Calculated properties

SCAN+rVV10 predicts that Ta3Zr2Fe2 in C2/m (+2.4% biaxial strain in the (001) plane) has a density of states within about 0.2 eV of the Fermi energy of 0.954 states/eV per atom.

DFT-PBEsol gives CaZrTeO6 in P312 a lowest ω_opt(Γ) (< 0 if imaginary) of 77.46 cm^-1, a relative permittivity ε_r (electronic contribution, averaged over directions) of 3.867, a n_∞ (orientational average) of 1.966 and a birefringence Δn (n_e − n_o) of -0.285.

DFT-r2SCAN predicts that VCrGaC in P3m1 (P3m1 order with 33% unlike pairs) has a formation energy of -0.31 eV/atom.

DFT-HSE06 predicts that MnNiGe in P63/mmc (spins up-up-down-down) has a maximum local spin moment of 3.856 μ_B.

BEEF-vdW predicts that Mg₂Al₂S₃Te₂ in P-3m1, #164 (remark: without LO-TO splitting) has a highest phonon wavenumber at q = 0 (without LO–TO splitting) of 547 cm^-1.

rVV10 gives C₁₀H₁₂O₈ in P-1, #2 (1.5 GPa) (remark: doubtful) a harmonic mean of the directional hole effective masses of 4.764 mₑ.

DFT-r2SCAN gives Au5In in P-62m a formation energy of -0.10 eV/atom.

PBE0@PBE gives WMoSSe3 in Pm (-1.6% uniaxial strain along [010]) a calculated lowest direct band-gap energy E_dir of 2.369 eV.

DFT-PBEsol predicts that Co4Pd3Fe2 in C2/m has a lowest ω_opt(Γ) (< 0 if imaginary) of 127.7 cm^-1.

r²SCAN-L predicts that Ca₃LaSe₄ in Cmmm, #65 (remark: doubtful: it includes the strain energy of another functional's geometry) has a formation energy of -2.16 eV/atom.

DFT-PBEsol gives PuGa₂ in P6/mmm, #191 (+0.75% biaxial strain parallel to (11-20)) a magnetic moment per atom of 1.85 μ_B/atom.

MS-B86bl gives IrRhIn₄ in P4/mmm, #123 a volume per atom of 21.3 Å³/atom.